First-principles data

| compound | symmetry | system | theory | remark | D(E) averaged from about 0.4 eV below to about 0.4 eV above E_F [states/eV per atom] |
|---|---|---|---|---|---|
| intermetallic NiCuIn3 | No. 156 | Ge-for-In substitution (next to 3 Cu, 6 In and 2 Ni), substituted fraction x = 1/18 | DFT (r2SCAN) | doubtful | 0.264 |